DFT results

At the DFT (PBEsol) level, an isolated Re adatom on the bare AlN(10-10) surface (remark: the same calculation in r2SCAN+rVV10 missed its lab check on barriers; assumes that the spin changes freely along the path; functionals disagree on its spin) shows a surface migration energy by the hopping mechanism, easiest direction of 0.604 eV and a ΔE<sub>hop</sub>, second easiest direction of 2.188 eV.
According to detailed balance with unit sticking on rev-vdW-DF2, MoOBr adsorbed on tetragonal MoSi<sub>2</sub>(110) with mixed Mo/Si termination (remark: this method missed its lab check on binding energies) has a log₁₀ of the desorption rate coefficient in s⁻¹ at 200 °C of -39.2, a log₁₀ of the desorption rate coefficient in s⁻¹ at 300 °C of -29.1 and a log₁₀ of the desorption rate coefficient in s⁻¹ at 400 °C of -22.1.
At the rev-vdW-DF2 level, Al/Ru-terminated RuAl(110) with adsorbed CH<sub>3</sub>C(C)CH<sub>3</sub> shows a d<sub>min</sub>(C–Ru), adsorbate C to surface Ru of 1.90 Å, a d<sub>min</sub>(C–Al), adsorbate C to surface Al of 2.52 Å and a longest intra-adsorbate C-C bond length of 1.52 Å.
At the DFT (r2SCAN) level, a nickel-on-gallium substitution in luzonite Ga<sub>0.75</sub>Al<sub>0.25</sub>As (ordered alloy) shows a nearest-neighbour Ni–As distance, charge state 0 of 2.36 Å, a Ni displacement from the ideal lattice site, charge state 0 of 0.01 Å, a nearest-neighbour Ni–As distance, charge state -1 of 2.34 Å, a Ni displacement from the ideal lattice site, charge state -1 of 0.14 Å, a nearest-neighbour Ni–As distance, charge state -2 of 2.32 Å and a Ni displacement from the ideal lattice site, charge state -2 of 0.01 Å.
According to optB86b-vdW on r2SCAN geometries, Nb on Si's site in WSi2 (I4/mmm) (remark: not checked against measurements; may not be converged with the cell's size) has a solution energy of Nb relative to bulk Nb and bulk Si of 2.60 eV.
At the r2SCAN+rVV10 level, the reaction B-N + H2S → B-SH + H-N of one molecule with one B-N bond in sp²-bonded amorphous BN (one bond picked for a low TS: B–N = 1.41 Å, attacked B CN 3 (N), leaving N CN 3 (B), angles to bond 112° and 123°, before the molecule approaches) (remark: the glass is a bond-switching model) shows a Bader charge on B at the site of attack of 2.26 e and a Bader charge of the leaving nitrogen of -2.28 e.
At the r2SCAN on r2SCAN+rVV10 geometries level, a surface Ge atom (bonded to 3 Ge, and to Al of the adsorbate; 0.3 Å below the adsorbate-free surface's top heavy atom; one of 2 alike) beside the adsorbed product of the step AlCl3 → AlCl2* + Cl* on unpassivated germanium (100) in the p(2×2) tilted-dimer structure (θ = 0.78 nm⁻²) (remark: the product may have lower forms) shows a Ge Bader charge (ground state) of -0.38 e, an atoms-in-molecules (AIM) charge on Ge with the core vacancy present and its charge counted of -0.62 e and a full span of initial-state Ge 3d5/2 XPS shifts within the set of like atoms (highest − lowest) of 0.14 eV.
At the ωB97X-D3(BJ) level, the gas-phase reaction MoO<sub>2</sub>(CH<sub>3</sub>O)Br + CH<sub>3</sub>OH → MoO<sub>2</sub>(CH<sub>3</sub>O)<sub>2</sub> + HBr shows an entropy of the singlet transition state relative to the separated reactants at 298 K and 1 bar of -171.6 J/(mol K) and a zero-point energy of the singlet transition state relative to the separated reactants of -10.1 kJ mol⁻¹.
At the DFT (r2SCAN) level, the vacancy-magnesium pair (v<sub>C</sub>–Mg<sub>Si</sub>) in 4H-silicon carbide (P6<sub>3</sub>mc, hexagonal) (4H polytype, -2 charge state, C site with 4 Si neighbors at 1.88–1.90 Å and Si site with 4 C neighbors at 1.88–1.89 Å) (remark: the vacancy's electrons may be shared out unevenly) shows a Bader atomic charge at a single Si site (distance to defect centre: 2.2 Å) of 1.88 e, a Si QTAIM charge (single atom, 2.3 Å from the defect centre, lower-valued of 2 site types there) of 1.56 e, a q<sub>Bader</sub>(Si) for one atom 2.3 Å from the defect center (higher of 2 distinct values at this distance) of 1.87 e, a C Bader charge (mean of 3 atoms, 2.6 Å from defect centre) of -2.74 e, a Bader atomic charge at a single C site (distance to defect centre: 3.0 Å) of -2.75 e and a C Bader charge (mean of 2 atoms, 3.1 Å from defect centre) of -2.64 e.
At the HSE06-D3(BJ)//r2SCAN+rVV10 with a ωB97M-V cluster correction level, the reaction O-SnBr3* + NH3 → O-SnBr2(NH2)* + HBr (co-reactant's ligand exchange; following O-H* + SnBr4 → O-SnBr3* + HBr; the grafted Sn is bonded to one O of the surface) on α-cristobalite SiO<sub>2</sub>(101) slab with 4.9 single Si–OH groups per square nanometer of surface (1.63 nm² supercell) (remark: r2SCAN+rVV10 missed its lab check on barriers) shows an activation energy from the adsorbed state of 1.64 eV, a barrier height measured from the separated reactants of 0.43 eV, a backward activation energy from the adsorbed product complex of 0.07 eV and an effective barrier with desorption included (largest climb from any state to a later one along the reaction path) of 1.95 eV.
At the HSE06-D3(BJ)//r2SCAN+rVV10 level, the reaction SiH4(g) + NH2* → NH(SiH3)* + H2(g) (exchange with a surface group; the molecule's Si atom gives one of its own H atoms to the leaving group, and takes the surface's) at a surface In atom on H-terminated InN(0001) apart from the reaction site (H on 3 of every 4 surface atoms, including a neighbouring In, 1.30 nm² slab cell) (remark: not checked against measurements; the surface rearranged as it relaxed) shows a reaction energy from separated reactants to separated products of -0.36 eV.
At the hybrid DFT (HSE06) level, the fluorine-titanium pair (F<sub>i</sub>–Ti<sub>Zr</sub>) in monoclinic zirconia (energetically preferred configuration in each charge state) (remark: the supercell may bias an open shell's anisotropy; not checked against measurements) shows an algebraically smallest eigenvalue of P<sub>ij</sub>, the elastic dipole tensor, in the -2 charge state with E<sub>F</sub> at the valence-band edge (positive if the crystal expands) of -3.1 eV, an elastic dipole tensor, middle principal component, q = -2, E<sub>F</sub> at VBM, positive if the defect expands the lattice of -1.0 eV and a largest principal value of the elastic dipole tensor in charge state -2 with the Fermi level at the VBM (positive for lattice expansion) of 3.0 eV.